Simulation summary

Task: estimate the r2SCAN+rVV10//rev-vdW-DF2 result for the step Mo(C₆H₆)(CO)₃* → Mo(cyclo[CCHCHCHCHCH])(CO)₃* + H* on Mo(110) at a CO precoverage of 9.1 × 10¹⁴ cm⁻² (supercell area of 1.75 nm²) (remark: the same calculation in rev-vdW-DF2 missed its lab check on clean surfaces' barriers; the barrier may be too high, as the path starts above the reactants' lowest state; any barrier to entering the layer is left out).
Answer: TS energy vs. gas-phase reactant -2.39 eV